Computed values

| crystal | symmetry | system | method | maximum host-atom displacement [Å] |
|---|---|---|---|---|
| CdI3 | C2, monoclinic | neutral point defect Ar(i), 32-atom simulation cell | DFT (r2SCAN) | 1.162 |
| BaCuP2O7 | P-1, triclinic | neutral point defect v(O) (site 2 of 7), 44-atom simulation cell | hybrid DFT (HSE06) | 0.334 |